formula; system; functional; remark; result
reaction Ni(tmeda)Cl2* → NiCl2* + tmeda* on Al/Ni-terminated NiAl(110) precovered with 5.5 C2H5 per nm²; 1.64 nm² cell, tmeda: tetramethylethylenediamine; optB88-vdW//rev-vdW-DF2; "the same calculation in rev-vdW-DF2 missed its lab check on clean surfaces' barriers; the layer has a lower arrangement that the search missed; the search may have missed a lower arrangement of the layer; DFT didn't follow the whole path"; ETS − EIS, with the adsorbed reactant as initial state 0.72 eV
splitting of adsorbed SiH4 into adsorbed SiH3 and one hydrogen adatom on Si-terminated NbSi2(10-12) with silicon predeposited at an areal density of 13.7 atoms/nm²; 1.53 nm² cell; rev-vdW-DF2; "this method missed its lab check on clean surfaces' barriers; the layer has a lower arrangement that the search missed"; "ETS − EIS, with the adsorbed reactant as initial state 0.61 eV; reverse activation barrier from the separately adsorbed products 1.42 eV; apparent activation energy relative to the gas-phase reactant 0.32 eV"
reaction Ni(CH3CH(CH3)NCHCHNC(CH3)CH3)(iPr-dad)* → Ni(iPr-dad)* + CH3CH(CH3)NCHCHNC(CH3)CH3* on Ni(111); iPr-dad: 1,4-diisopropyl-1,4-diazabutadiene; optB88-vdW//rev-vdW-DF2; "the same calculation in rev-vdW-DF2 missed its lab check; close to its periodic image, so may depend on the cell's size; the saddle has no imaginary mode on a rigid slab"; ETS − EIS, with the adsorbed reactant as initial state 1.09 eV
splitting of adsorbed SiH2Cl2 into adsorbed SiH2Cl and one chlorine adatom on Si-terminated Mo3Si(110) with silicon predeposited at an areal density of 8.9 atoms/nm²; 1.35 nm² cell; optB88-vdW//rev-vdW-DF2; the same calculation in rev-vdW-DF2 missed its lab check on clean surfaces' barriers; "ETS − EIS, with the adsorbed reactant as initial state 0.69 eV; reverse activation barrier from the separately adsorbed products 1.40 eV; apparent activation energy relative to the gas-phase reactant 0.14 eV"
reaction Mo((CH3)3CN)2* → Mo(CH3C(CH2)(CH3)N)((CH3)3CN)* + H* on Mo/Si-terminated tetragonal MoSi2(110); -; optB88-vdW//rev-vdW-DF2; the same calculation in rev-vdW-DF2 missed its lab check; ETS − EIS, with the adsorbed reactant as initial state 1.62 eV
the reaction SiH(CH3)3* → Si(CH3)3* + H* on Mo(110) precovered with 2.9 (CH3)3CN per nm²; 1.75 nm² cell; r²SCAN+rVV10//rev-vdW-DF2; "the same calculation in rev-vdW-DF2 missed its lab check on clean surfaces' barriers; the saddle is mainly another motion than the bond's breaking"; ETS − EIS, with the adsorbed reactant as initial state 0.39 eV
CH3C(CH2)OH(a) → CH3C(CH)OH(a) + H(a) on the Pt(111) facet; -; optB88-vdW//rev-vdW-DF2; the same calculation in rev-vdW-DF2 missed its lab check; "ETS − EIS, with the adsorbed reactant as initial state 0.80 eV; apparent activation energy relative to the gas-phase reactant -0.71 eV"
Al(CH3CH(CH2)CH3)3* → Al(CH3CH(CH2)CH3)2* + CH3CH(CH2)CH3* on the mixed Al/Sc-terminated (111) surface of Al3Sc with 6.9 Br/nm² preadsorbed; 2.03 nm² cell; r²SCAN+rVV10//rev-vdW-DF2; the same calculation in rev-vdW-DF2 missed its lab check on clean surfaces' barriers; "ETS − EIS, with the adsorbed reactant as initial state 1.28 eV; apparent activation energy relative to the gas-phase reactant 0.46 eV"
reaction Ti(NH2)Cp2* → TiCp2(NH)* + H* on N/Ti-terminated TiN(100); -; optB88-vdW//rev-vdW-DF2; the same calculation in rev-vdW-DF2 missed its lab check; ETS − EIS, with the adsorbed reactant as initial state 1.03 eV
PFO(a) → PF(a) + O(a) on the Co(0001) facet; -; RPBE//rev-vdW-DF2; -; ETS − EIS, with the adsorbed reactant as initial state 0.93 eV
reaction Ta((CH3)3CN)(N(CH3)2)2* → Ta((CH3)3CN)(N(CH3)2)* + N(CH3)2* on N-terminated ε-TaN(10-11); -; optB88-vdW//rev-vdW-DF2; the same calculation in rev-vdW-DF2 missed its lab check; ETS − EIS, with the adsorbed reactant as initial state 0.93 eV
cleavage of hydrogen from surface-bound CH3CHCH2N(CH3)CH3, with CH3CHCHN(CH3)CH3 and H both staying adsorbed, on Ni2Al3(10-11) terminated by aluminum; -; optB88-vdW//rev-vdW-DF2; the same calculation in rev-vdW-DF2 missed its lab check; ETS − EIS, with the adsorbed reactant as initial state 1.36 eV
dissociation of adsorbed NiCl2 into adsorbed NiCl and Cl on the Ni-covered, Si-terminated NiSi2(111) surface (15.6 Ni nm⁻²); 1.15 nm² cell; r²SCAN+rVV10//rev-vdW-DF2; the same calculation in rev-vdW-DF2 missed its lab check on clean surfaces' barriers; "ETS − EIS, with the adsorbed reactant as initial state 0.44 eV; reverse activation barrier from the separately adsorbed products 0.03 eV; apparent activation energy relative to the gas-phase reactant -3.06 eV"
reaction SiH3CH3* → CH3* + SiH3* on Ni/Si-terminated NiSi(111) precovered with 5.2 CH3 per nm²; 1.16 nm² cell; RPBE//rev-vdW-DF2; "the barrier may be too high, as the path starts above the reactants' lowest state; the layer rearranges into a higher form than its reference, and a lower one may exist; the reactant is unbound in this method, so this means little"; ETS − EIS, with the adsorbed reactant as initial state 2.45 eV
the reaction SiH2I2* → SiH2I* + I* on Ru/Si-terminated CsCl-type RuSi(110) precovered with 7.2 Cl per nm²; 0.97 nm² cell; optB88-vdW//rev-vdW-DF2; "the same calculation in rev-vdW-DF2 missed its lab check on clean surfaces' barriers; the layer rearranges into a higher form than its reference, and a lower one may exist; an adsorbed state may be short-lived; the surface itself rearranges; only an estimate, as no saddle converged"; ETS − EIS, with the adsorbed reactant as initial state 0.39 eV
CH3CH2CHCH2(a) → CH3CHCHCH2(a) + H(a) on the Ir(100) facet; -; RPBE//rev-vdW-DF2; -; "ETS − EIS, with the adsorbed reactant as initial state 0.42 eV; apparent activation energy relative to the gas-phase reactant -0.18 eV"